Simulation summary

Task: estimate the r²SCAN+rVV10 result for initially bare InP(110), after adsorbing 2.0 HF per nm² (1.47 nm² cell) (remark: a rebuilt layer, which a real surface needn't reach; from a provisional projection).
Answer: mean ICOHP of the intact P–In back bonds before modification, for surface P bonded to 1 H of the added atoms -5.07 eV and bond-averaged ICOHP for intact back bonds from surface P with 1 added H to neighboring In, after modification -4.80 eV